Within HSE06, PbIn2O5 (space group Cmcm) is found to have a calculated minimum direct energy gap of 1.74 eV and a bandgap calculated with spin–orbit coupling (SOC) of 1.58 eV.